Simulation summary

With PET-OMat-S (machine-learned potential), we obtain for ordered Zr0.5Hf0.5N (P-6m2) a lowest ω_opt(Γ) (< 0 if imaginary) of 144.9 cm⁻¹.

Calculations on ordered TaGe0.5Si1.5 (Amm2) with BLYP yield a lowest ω_opt(Γ) (< 0 if imaginary) of 104.2 cm⁻¹.

Calculations on delafossite YCuO2 (R-3m) (+1% uniaxial strain along [0001], other dimensions held) with SevenNet-0 (machine-learned potential) yield a lowest ω_opt(Γ) (< 0 if imaginary) of 118.4 cm⁻¹.

Calculations on β-Li3Sb with LDA yield a lowest ω_opt(Γ) (< 0 if imaginary) of 180.9 cm⁻¹.

With SevenNet-l3i5 (machine-learned potential), we obtain for CSi3O8 (P3) a lowest ω_opt(Γ) (< 0 if imaginary) of -93.62 cm⁻¹.

With PBE+D3(BJ), we obtain for AlCl3 (C2/m) a lowest ω_opt(Γ) (< 0 if imaginary) of 114.2 cm⁻¹ and a mean electronic dielectric constant ε_∞ of 3.114.

Calculations on a 2D form of GeSe (-1.5% biaxial strain in its plane) with GGA-PBE yield a lowest ω_opt(Γ) (< 0 if imaginary) of 72.05 cm⁻¹.

Calculations on α-PbO2-type MgF2 with GGA-PBE yield a lowest ω_opt(Γ) (< 0 if imaginary) of 142.6 cm⁻¹, a mean electronic dielectric constant ε_∞ of 1.986 and a zero-frequency electronic refractive index (directional average) of 1.409. When MgF2 (P42/mnm) is measured, the refractive index is 1.38 (approximate). When MgF2 (rutile, P42/mnm) is measured, the electronic permittivity is 1.91.

Calculations on LiHS (Pmc2_1) (-3% uniaxial strain along [010], other dimensions held) with GGA-PBEsol yield a lowest ω_opt(Γ) (< 0 if imaginary) of -45.85 cm⁻¹, a mean electronic dielectric constant ε_∞ of 3.359 and a zero-frequency electronic refractive index (directional average) of 1.833.

With r²SCAN, we obtain for ordered Ge0.625Si0.375 (P3m1) a lowest ω_opt(Γ) (< 0 if imaginary) of 61.14 cm⁻¹.

Calculations on a 2D form of HfSeTe with GGA-PBE yield a lowest ω_opt(Γ) (< 0 if imaginary) of 82.06 cm⁻¹.

With PET-OMat-S (machine-learned potential), we obtain for LaBi2FeO6 (R3) a lowest ω_opt(Γ) (< 0 if imaginary) of 75.45 cm⁻¹.

With GGA-PBEsol, we obtain for PtLiSi (F-43m) (+2% biaxial strain in the (001) plane) a lowest ω_opt(Γ) (< 0 if imaginary) of 253.8 cm⁻¹.

Calculations on B4N3P (Amm2) with vdW-DF2 yield a lowest ω_opt(Γ) (< 0 if imaginary) of 317.1 cm⁻¹.

With MACE-MPA-0+D3(BJ) (machine-learned potential), we obtain for TiPtS4 (P2/m) a lowest ω_opt(Γ) (< 0 if imaginary) of -65.75 cm⁻¹.

Calculations on In2GaN2As (Imm2) with PBE+D3(BJ) yield a lowest ω_opt(Γ) (< 0 if imaginary) of 78.14 cm⁻¹.